[DFT-HSE06] ScAlCO [No. 186], [11̄00] axis strained uniaxially by +0.8%: calculated E_g = 2.15 eV
[optB86b-vdW] YPdAg₄ [No. 216]: DOS within ~0.2 eV of E_F = 0.632 states/eV per atom
[rVV10] WZrS₂Se₂ [No. 156]: DOS within ~0.2 eV of E_F = 0.311 states/eV per atom
[DFT-PBEsol] NaLa₂InTe₄ [No. 10]: minimum optical phonon frequency ω_min at the Γ point (imaginary modes negative) = 35.68 cm^-1